Calculated properties

Compound, Space group, Case, Functional, Remark, Highest-frequency Γ mode without LO–TO splitting [cm^-1]
La3CoSb, Pm-3m, -, PBEsol, without LO-TO splitting, 142
VGaF6, R-3, -, HSE06, without LO-TO splitting, 667
RbCl2, C2/m, -, PBEsol, without LO-TO splitting, 364
Ta5W, P-3m1, under 4 GPa, PBEsol, without LO-TO splitting, 185
MgTiRhIn, F-43m, -, r2SCAN, without LO-TO splitting, 313
C2INO, P-1, under 2 GPa, r²SCAN+D3(BJ), without LO-TO splitting, 2274
Cr3Rh, Pm-3m, -, HSE12, without LO-TO splitting, 312
GaAl2N3, I-4m2, under 3 GPa, PBEsol, without LO-TO splitting, 778
CsAlSe3, Cc, -, AM05, without LO-TO splitting, 400
WMoRu3Ir3, Amm2, -, PET-OMAD-S (machine-learned potential), without LO-TO splitting, 243
ZrIrAgIn, F-43m, -, HSE06, without LO-TO splitting, 179
Ru2PtCuAl4, C222, -, PBEsol, without LO-TO splitting, 459